Calculated properties

1. TaPt2 (Pnma), (001) surface, 17.0 Å film: mBEEF density of states N(E) averaged over approximately EF ± 0.2 eV 0.487 states/eV per atom
2. intermetallic ScRhAu2 (I-4m2, No. 119): SG4 density of states N(E) averaged over approximately EF ± 0.2 eV 0.442 states/eV per atom, mean magnitude of the group velocity on the Fermi surface 4.725 10⁵ m/s
3. intermetallic AuAg2 (100) surface (Immm, No. 71), 8.5 Å thick film: DFT-PBEsol (remark: doubtful) density of states N(E) averaged over approximately EF ± 0.2 eV 0.310 states/eV per atom
4. MnAl3 (P42/mnm), (100) surface, 6.2 Å film: DFT-PBEsol density of states N(E) averaged over approximately EF ± 0.2 eV 0.617 states/eV per atom, spin polarization near EF 4.17 %, maximum site-projected spin moment 2.541 Bohr magnetons
5. ZrTa2Si2 (P4/mbm), (101) surface, 9.3 Å film: DFT-r2SCAN density of states N(E) averaged over approximately EF ± 0.2 eV 0.553 states/eV per atom
6. LaNi2SbN (Cmcm, No. 63): DFT-r2SCAN density of states N(E) averaged over approximately EF ± 0.2 eV 0.643 states/eV per atom
7. VMo (Pm-3m): vdW-DF3-opt2 density of states N(E) averaged over approximately EF ± 0.2 eV 0.661 states/eV per atom, mean magnitude of the group velocity on the Fermi surface 6.915 10⁵ m/s, Voigt–Reuss–Hill shear modulus 74.88 GPa, Hill Young's modulus EH 203.2 GPa, stiffness matrix element C11 400.1 GPa, stiffness matrix element C12 154.3 GPa
8. GaAl2PAs2 (Immm, No. 71): DFT (LDA) density of states N(E) averaged over approximately EF ± 0.2 eV 0.430 states/eV per atom
9. intermetallic Ta5W4Mo (110) surface (P4/mmm, No. 123), 9.1 Å thick film: DFT-PBEsol (remark: doubtful) density of states N(E) averaged over approximately EF ± 0.2 eV 0.749 states/eV per atom
10. Nb4VIr5 (P4/mmm), (110) surface, 8.0 Å film: r2SCAN+SOC density of states N(E) averaged over approximately EF ± 0.2 eV 1.028 states/eV per atom
11. intermetallic In2Sn7 (P-31m, No. 162): HSE12s+SOC density of states N(E) averaged over approximately EF ± 0.2 eV 0.418 states/eV per atom
12. intermetallic RhAuIn4 (101) surface (P4/mmm, No. 123), 14.8 Å thick film: r2SCAN+SOC (remark: doubtful) density of states N(E) averaged over approximately EF ± 0.2 eV 0.453 states/eV per atom
13. intermetallic RuCo2Ni (11-20) surface (R3m, No. 160), 5.1 Å thick film: DFT-HSE06 (remark: doubtful: the run may have ended in a false, metastable or unconverged electronic or spin state) density of states N(E) averaged over approximately EF ± 0.2 eV 0.207 states/eV per atom, spin polarization near EF 41.95 %, maximum site-projected spin moment 2.213 Bohr magnetons
14. Hf5CN4 (100) surface (C2/m, No. 12), 18.5 Å thick film: HSEsol density of states N(E) averaged over approximately EF ± 0.2 eV 0.219 states/eV per atom
15. intermetallic Ir2Rh, thin film exposing the (001) face, ~11 Å thick, outermost Rh replaced by Au: DFT-HSE06 density of states N(E) averaged over approximately EF ± 0.2 eV 0.881 states/eV per atom
16. intermetallic Hf2ZrIn3 (010) surface (Cmmm, No. 65), 13.1 Å thick film: SOGGA density of states N(E) averaged over approximately EF ± 0.2 eV 0.705 states/eV per atom
17. intermetallic Sc4WRu5 (110) surface (P4/mmm, No. 123), 4.4 Å thick film: HISS (remark: doubtful) density of states N(E) averaged over approximately EF ± 0.2 eV 0.440 states/eV per atom
18. SrZnGa (P63/mmc), (11-20) surface, 6.8 Å film: DFT-HSE06 (remark: doubtful) density of states N(E) averaged over approximately EF ± 0.2 eV 0.615 states/eV per atom
19. Sc3SiN, thin film exposing the (100) face, ~9 Å thick, indexed on the ordered crystal's axes: WC density of states N(E) averaged over approximately EF ± 0.2 eV 0.895 states/eV per atom
20. intermetallic TiTa6Nb2 (P-3m1, No. 164): r2SCAN+SOC density of states N(E) averaged over approximately EF ± 0.2 eV 1.364 states/eV per atom
21. intermetallic NbRu2Fe (P4/mmm, No. 123): optB86b-vdW+SOC density of states N(E) averaged over approximately EF ± 0.2 eV 0.833 states/eV per atom, maximum site-projected spin moment 2.990 Bohr magnetons, magnitude of the largest atomic orbital magnetic moment 0.071 Bohr magnetons
22. intermetallic Ta4W (100) surface (I4/m, No. 87), 7.3 Å thick film: GAM density of states N(E) averaged over approximately EF ± 0.2 eV 1.018 states/eV per atom
23. intermetallic CaIrSn, thin film exposing the (100) face, about 11 Å thick, orientation given in the ordered crystal's axes, with strontium in place of the outermost calcium: rMS-RPBEl density of states N(E) averaged over approximately EF ± 0.2 eV 0.536 states/eV per atom
24. NbMoSi (Pnma), (001) surface, 4.0 Å film: r2SCAN+rVV10 density of states N(E) averaged over approximately EF ± 0.2 eV 0.895 states/eV per atom